DFT results

marcasite-type ruthenium ditelluride, +2.4% strain applied along the [100] axis by TPSS → computed bandgap energy 0.22 eV; vs experiment: unstrained RuTe2 (phase not stated): band gap = 0.25 eV
cubic Ru₂FeBi (space group Fm3̄m) by BLYP → D(E) averaged from about 0.2 eV below to about 0.2 eV above EF 0.751 states/eV per atom, ⟨vF⟩ 2.307 10⁵ m/s, spin polarization near the Fermi level -40.25 %, largest single-site spin moment (m_max) 3.252 μ_B